Calculated properties

| formula | case | theory | remark | decadic logarithm of the precursor uptake rate on hydroxylated SiGe divided by that on Si3N4 at 250 °C | decadic logarithm of the precursor uptake rate on hydroxylated SiGe divided by that on Si3N4 at 400 °C | decadic logarithm of the precursor uptake rate on hydroxylated SiGe divided by that on Si3N4 at 550 °C |
|---|---|---|---|---|---|---|
| Si0.5Ge0.5(100), with OH on each dimer's Si and H on its Ge, on alternate sides of the row versus amorphous Si3N4 with 4.3 NH2 and 4.3 NH per nm² | initial uptake of MoF6 with no inhibitor, precursor at 10 Pa | transition-state theory on rev-vdW-DF2//r2SCAN+rVV10 (no better than guessing on published processes) | this method missed its lab check on sticking probabilities; first steps on ideal surfaces, not a film's selectivity; one patch of a glass that a learned potential made; the slab has a lower form; this approach missed its lab check on selectivity | 0.5 | 0.6 | 0.7 |